amorphous InGaZnO4 with a low mass density of 5.53 g cm⁻³, O atom (bonded to 1 In and 2 Zn; 3.33 Å from the defect) at interstitial H (charge -1; as H on metal; nearest metals Ga at 1.7 Å, Zn at 1.8 Å, Zn at 2.1 Å, Zn at 3.3 Å and Ga at 3.7 Å) by r2SCAN (remark: not checked against measurements; a learned potential made the glass; usually not the lowest form at this charge; includes a lasting rearrangement of the glass; without the cell's charged background, about 0.2 eV higher per unit of positive charge; with the core hole its sign may differ) → O 1s XPS binding energy shift (initial-state approximation) referenced to the mean of all O sites in the defect-free film -0.40 eV, initial-state contribution to the O 1s binding energy shift, referenced to the same atom with no defect present -0.01 eV